With r2SCAN+rVV10, we obtain for Cu2HgAlS4 (copper mercury aluminum sulfide) [I-42m, tetragonal] an elongation of the crystal's equilibrium form of 1.02, a particle flatness (Wulff model) of 1, a surface area fraction of the dominant form on the equilibrium crystal shape of 23 %, a weighted surface energy of the Wulff shape of 0.66 J/m^2, a formation energy E_f of 5 nm NPs of -0.489 eV/atom and an equilibrium crystal shape (ECS) sphericity Ψ of 0.96. Calculations on Na(Sr) in Ruddlesden–Popper Sr4Ti3O10 with the study of a defect (r2SCAN, along one configuration coordinate) yield a Huang–Rhys parameter S of the defect center of 21.0 and an acceptor-related photoluminescence bandwidth (room temperature) of 0.652 eV. Calculations on Zr2CuSb3 (zirconium copper antimonide) [P21/m, monoclinic] with r2SCAN+rVV10 yield an elastic shear modulus of 48 GPa and a tensile modulus of 122 GPa. With r2SCAN+rVV10, we obtain for a η-carbide-type Mo3Co3N(100) slab a specific surface energy of 3.29 J/m^2. With PET-MAD, on structures that it relaxed and DFT didn't, we obtain for a Rh4Sb3Te5(10-11) slab [R3, rhombohedral] (remark: on the SbTe side of (10−11), C next to Rh, O to Sb) an energy barrier for dissociating gaseous CO2 on the surface from a machine learning force field (MLFF), with structures optimised by the same model of 1.23 eV, a dissociation barrier of adsorbed CO2 (MLIP, on MLIP-relaxed structures) of 1.47 eV, an energy of the CO2 dissociation transition state, optimised and evaluated with a machine-learned interatomic potential of 1.23 eV and a co-adsorption energy of neighbouring CO2 fragments from a machine-learning interatomic potential at its own optimised geometries of 0.83 eV. Calculations on CoSn15Te16 [P1] with hybrid DFT (HSE06) yield a calculated bandgap energy of 0.00 eV. Calculations on Tl4SiS4 [Cc] with DFT (r2SCAN) yield a volume per atom of 28.4 Å³ per atom. With DFT (r2SCAN), we obtain for intermetallic NbW [Cmmm, orthorhombic] a bulk modulus B of 244 GPa. Calculations on Ag16BiIn15Se16S16 [C2] with HSEsol yield a density ρ of 5.50 g/cm³ and an energy above the convex hull of competing phases of 16 meV per atom. With HSE06+D3, we obtain for In2CrTe4 [C2/m] a density ρ of 6.02 g/cm³ and an energy above the convex hull of competing phases of 46 meV per atom. With DFT (r2SCAN), we obtain for Sr3Bi2Se6 [R-3m] a bulk modulus B of 29 GPa. With DFT (r2SCAN), we obtain for Mo6Co7 mu phase an elongation of the crystal's equilibrium form of 1.02, a particle flatness (Wulff model) of 1, a surface area fraction of the dominant form on the equilibrium crystal shape of 22 %, a weighted surface energy of the Wulff shape of 2.92 J/m^2, a formation energy E_f of 5 nm NPs of 0.371 eV/atom and an equilibrium crystal shape (ECS) sphericity Ψ of 0.98. Calculations on MgAl2GeN4 [I-42m] with hybrid DFT (HSE06) yield a minimum vertical separation between the two lowest conduction bands near the CBM (HSE06, up to 5 eV) of 0.02 eV. With DFT (r2SCAN), we obtain for Ni5Be3 [P4/mmm] an elastic shear modulus of 112 GPa and a tensile modulus of 284 GPa. Calculations on Sr5Fe5O14 [C2/m] with DFT (r2SCAN) yield an elastic shear modulus of 73 GPa and a tensile modulus of 189 GPa. Calculations on the (001) surface of Mg4CdTl3 [P4/mmm] with DFT (r2SCAN) yield a specific surface energy of 0.59 J/m^2. Calculations on BaNi12B6 (barium nickel boride) [R-3m, rhombohedral] with DFT (r2SCAN) yield a ΔHf of -0.32 eV/atom. With r2SCAN+rVV10, we obtain for Tl2HgBr8 (thallium mercury bromide) [C2/m, monoclinic] a bulk modulus B of 16 GPa. With hybrid DFT (HSE06), we obtain for Zn2BeO3 [Cmc21] a calculated bandgap energy of 3.94 eV. Calculations on Ti2Nb2C3 (titanium niobium carbide) [R-3m, rhombohedral] (ISPIN = 1) with DFT (r2SCAN) yield a density ρ of 6.26 g/cm³, an atomization energy per atom of 7.16 eV/atom and a density of states at the Fermi level of 0.32 per eV per atom. Calculations on CaGa4O7 (calcium gallium oxide) [C2/c, monoclinic] with hybrid DFT (HSE06) yield a calculated bandgap energy of 4.45 eV. With DFT (r2SCAN), we obtain for KLaPdO3 (potassium lanthanum palladium oxide) [C2/m, monoclinic] (remark: without LO-TO splitting) a top zone-centre optical mode of 607 1/cm. With r2SCAN+U, we obtain for a neutral O vacancy in Zn2MnTa2O8 [C2/c] (O-rich) an E_form of 5.17 eV. With r2SCAN+rVV10, we obtain for the (100) surface of Sr2MgWO6 [I4/m] (remark: about 0.6 eV less on a face of like energy) a semi-local DFT electron affinity (EA) of 3.15 eV and a semilocal ionisation potential IP = E_vac − EV of 6.60 eV.